AlN (aluminium nitride), in the unit cell of GaN
functional: SCAN
computed bandgap: 3.9 eV
measured: unstrained AlN (2H, P63mc): band gap = 6.2 eV (direct)

Mn4HgPb (P-6m2), (10-10)-plane biaxial strain: -2.4%
functional: WC
density of electronic states g(E) within roughly 0.2 eV on either side of the Fermi level: 0.948 states/eV per atom
spin polarisation of the electronic states near the Fermi level: 16.12 %
largest local magnetic moment (spin contribution): 3.293 Bohr magnetons

WZrSiGe (Pmm2)
functional: PET-MAD-S 1.6 (machine-learned potential)
remark: doubtful: it relaxed to a cell whose proportions differ from the given one's by over 8%
ΔH_f: -0.2 eV/atom

Ba3SrTi2O8 (Amm2), on the lattice of Ba3SrZr2O8
functional: DFT-r2SCAN
orientationally averaged effective hole mass (harmonic average): 2.405 m0

defect chalcopyrite cadmium selenogallate, (001)-plane biaxial strain: -0.5%
functional: HSE06@PBE
computed minimum direct band gap: 2.100 eV
measured: unstrained CdGa2Se4 (thiogallate, I-4): smallest direct gap = 2.32 eV (300 K, allowed transition, optical)

ordered In1.5Al0.5O3 (R3)
functional: BLYP
CBM effective mass: 0.23 m0

CsMoO3 (Pm-3m), in the unit cell of CsMoF3
functional: DFT-PBEsol
net magnetic moment μ: 0.0 μ_B/atom

GeSiO4 (P63), at 6 GPa
functional: DFT-PBEsol
CBM effective mass: 0.88 m0